{"compound": "Al2Sc", "space_group": "Fd-3m", "system": "vacancies created by randomly removing Al atoms, 5.9 per 100 lattice sites, or 9% of the Al sites", "method": "r2SCAN on PBEsol geometries", "estimated relative weight of Sc states in the Fermi-level PDOS [%]": 88, "estimated relative weight of Al states in the Fermi-level PDOS [%]": 12}
{"compound": "CuAl2", "space_group": "I4/mcm", "system": "randomly distributed Nb_Al substitutional defects, 11.9 per 100 lattice sites, or 18% of the Al sites", "method": "r2SCAN on PBEsol geometries", "estimated relative weight of Cu states in the Fermi-level PDOS [%]": 33, "estimated relative weight of Al states in the Fermi-level PDOS [%]": 17, "estimated relative weight of Nb states in the Fermi-level PDOS [%]": 51}
{"compound": "Rh", "space_group": "Fm-3m", "system": "randomly placed F atoms on Rh sites, 12.0 per 100 lattice sites", "method": "r2SCAN on PBEsol geometries", "remark": "the lattice partly rebuilt itself on relaxing", "estimated relative weight of Rh states in the Fermi-level PDOS [%]": 98, "estimated relative weight of F states in the Fermi-level PDOS [%]": 2}